First-principles data

crystal & space group & case & theory & remark & result \\
\hline
cubic scandium oxide & - & interstitial lithium (Li_i) diffusion, path: the lowest for long-range travel, charge +1 & DFT (PBEsol) & not checked against measurements & migration energy barrier 0.51 eV \\
bare Cu(100) & - & ordered monolayer of the phosphonic acid C10H6F17O3P (R-PO(OH)2 → RPO3* + H2, R = 1H,1H,2H,2H-perfluorodecyl), 2.63 molecules per nm², 1 per cell & rev-vdW-DF2 & - & count of tail torsion angles in the gauche state 0 per cell; mean count of surface attachment bonds 4 per molecule; mean bond length between adsorbate O and surface Cu 1.98 Å \\
(101) surface of α-cristobalite SiO2 with a single-silanol density of 4.9 nm⁻² & - & etch step (*O)2SiF2 + FNO(g) → (*O)SiF3 + *ONO (FNO breaking the Si-O back bond; once the site has reacted with 1 HF), 1.63 nm² supercell & HSE06-D3(BJ)//r²SCAN+rVV10 with a ωB97M-V cluster correction & not checked against measurements & adsorption energy ΔE_ads of the unreacted species (more negative = more strongly bound) -0.42 eV; reaction energy from separated reactants to product -0.05 eV \\
W solute at the Ir Σ5(210)[001] STGB (fcc) & - & substitutional solute on the Ir site, 1.21 atoms nm⁻² & r²SCAN + Landauer transport & this method missed its lab check on pure metals' clean boundaries; may not be converged & Δγ_GB (specific resistance change from the clean GB) 0.073 fΩ m²; area-specific resistance 0.528 fΩ m²; average reflection probability R 52.0 %; ballistic Landauer conductance per unit area 0.9847 ×10¹⁵ S/m² \\
corundum (alumina) & - & substitutional indium impurity at the aluminum site (In_Al), charge +1, spin 1/2, about C1 symmetry, nucleus: In with 6 O at 1.99 to 2.37 Å, part of the defect, 2.37 Å from the atom with the most spin & r²SCAN on HSE06 geometries & the isotropic part lacks core polarization & isotropic hyperfine coupling constant a_iso for ¹¹⁵In -160 MHz; axial hyperfine parameter b for indium-115 (with A∥ = a + 2b) 4.72 MHz \\
clean W(110) surface & - & inhibitor layer of hexamethyldisilazane (bound by SiMe3(NHSiMe3) → Si2C6H18N* + ½ H2), 1.48 nm² surface unit cell & rev-vdW-DF2//r²SCAN+rVV10 & r2SCAN+rVV10 missed its lab check on layers' densities and losses & reaction energy per molecule for raising the grafting density from 0 to 0.7 nm⁻² -1.32 eV; reaction energy per molecule for raising the grafting density from 0.7 to 1.3 nm⁻² -1.18 eV \\
monoclinic hafnium oxide & - & interstitial tungsten (W_i), charge -1, spin 1/2, about C1 symmetry, nucleus: W with 5 O at 2.11 to 2.28 Å and 2 Hf at 2.55 to 2.58 Å, part of the defect and with the most spin & hybrid DFT (HSE06) & transition-metal guests' couplings missed their lab check; the orbital term is left out, and may be large; the isotropic part lacks core polarization; in a test radical the isotropic part was over 25% off the all-electron value & dipolar hyperfine constant T(¹⁸³W) (A∥ = A_iso + 2T) -23.1 MHz \\
pair of neutral La and Lu atoms in vacuum & - & interaction energy as a fraction of the bare internuclear repulsion, lowest state identified & scalar-relativistic r²SCAN & not checked against measurements; r2SCAN's free La atom has a configuration that isn't the lowest in CCSD(T) & screening function χ at an internuclear separation of 1.1 Å 0.00352; screening function χ at an internuclear separation of 1.2 Å 0.00251; screening function χ at an internuclear separation of 1.3 Å 0.00178; screening function χ at an internuclear separation of 1.4 Å 0.00126; screening function χ at an internuclear separation of 1.5 Å 0.000881; screening function χ at an internuclear separation of 1.6 Å 0.000613 \\
bare monoclinic-phase ZrO2 (-111) substrate & - & N atom (bonded to 2 C and Hf; one of 2 alike) of intact adsorbed Hf(NMe2)4, at a coverage of 0.75/nm² & r²SCAN ΔSCF on r²SCAN+rVV10 geometries & its lab check passed, but had no case like this & N 1s binding energy (referenced to the vacuum level of the adsorbate-free surface, calibrated to one measured line) 402.24 eV \\
β-Si3N4(0001) slab terminated by 6.0 NH2 and 6.0 NH per square nanometer of surface & - & Mg atom (bonded to 7 C, and to N of the surface) of intact adsorbed MgCp2, at a coverage of 0.67/nm² & r²SCAN ΔSCF on r²SCAN+rVV10 geometries & not checked against measurements; partly dissociated, with a bond stretched by over 18% & core-level Mg 2p3/2 binding-energy shift (relative to Mg bonded to 10 C in gaseous MgCp2) -1.94 eV; initial-state part of the Mg 2p3/2 shift (relative to Mg bonded to 10 C in gaseous MgCp2) -0.89 eV; final-state (screening) part of the Mg 2p3/2 shift (relative to Mg bonded to 10 C in gaseous MgCp2) -1.05 eV \\
wurtzite AlN & P63mc & Y on Al's site next to a vacancy of Al, net spin 2 μB at charge -1 and 1 μB at charge -2, in a metastable form at charge -2 & DFT (r2SCAN) & such values missed their lab check & emission linewidth at 0 K for electron capture by the -1 charge state 0.44 eV; spectral width of the emission at T = 0 K (h⁺ capture, initial q = -2) 0.43 eV \\
Ti-substituted SnO2 (P42/mnm, 2.08% of the Sn sublattice, dopant concentration 5.7×10²⁰ cm⁻³) & - & non-SOC calculation, ordered array of neutral impurities, host at its undoped r2SCAN lattice constants & LAK on r²SCAN geometries & not checked against measurements & valence-band shift ΔE_v relative to the undoped crystal, aligned at the host cores 0.018 eV; Bloch character retained by the valence band edge 99 %; atom-projected weight of Ti at the valence band edge E_V 0.0 %; doping-induced conduction band edge shift (aligned at the host cores) 0.065 eV; remaining spectral weight at the bottom of the conduction band 98 %; Ti character of the CBM 0.4 % \\
a-InGaZnO (In:Ga:Zn = 5:1:3) & - & O atom (bonded to 1 In, 1 Ga and 1 Zn at 1.77 to 2.18 Å), quenched structure 1, no defects & DFT (r2SCAN) & such values missed their lab check; a learned potential made the glass & ¹⁷O QCC (C_Q) 4.22 MHz; asymmetry parameter of the nuclear quadrupole interaction 0.67 \\
otherwise hydrogen-covered 4H-SiC(0001) & - & reaction SiH2(g) + CH3* → CH2(SiH3)* (insertion in a surface bond) at a surface Si atom, H* on an Si next to the site, 0.98 nm² cell & HSE06-D3(BJ)//r²SCAN+rVV10 & not checked against measurements & activation energy with respect to the adsorbed reactant 0.86 eV; ΔE‡_rev 2.98 eV \\
a-InGaZnO (In:Ga:Zn = 1:4:1) & - & O atom (of those within 4 Å) whose 1s level changes most at an O vacancy (charge +2) & HSE06 on r²SCAN geometries & such values missed their lab check; a learned potential made the glass; some sites include a lasting rearrangement of the glass & absolute value of C_Q(¹⁷O), averaged over 8 sites 4.81 MHz; ¹⁷O C_Q magnitude (min of 8 sites) 3.63 MHz; ¹⁷O NMR quadrupolar coupling magnitude abs(C_Q), highest of 8 sites 6.84 MHz; 1σ spread in the magnitude of C_Q(¹⁷O) across 8 sites 1.18 MHz \\
Si0.5Ge0.5(100)-(2×1) with one H per dimer atom, after adsorption of 4.9 HCl per nm² & - & surface unit cell of 1.23 nm² & r²SCAN+rVV10 & a rebuilt layer, which a real surface needn't reach; one random arrangement of the alloy & mean QTAIM (Bader) atomic charge in the starting surface, surface Ge subsequently bonded to 1 added H 0.19 e; mean net atomic charge (Bader) after modification, surface Ge with 1 added H neighbors 0.59 e; mean length of the intact back bonds to Ge, Si before the modification (surface Ge bonded to 1 H of the added atoms) 2.433 Å; mean length of the intact back bonds to Ge, Si after the modification (surface Ge bonded to 1 H of the added atoms) 2.405 Å \\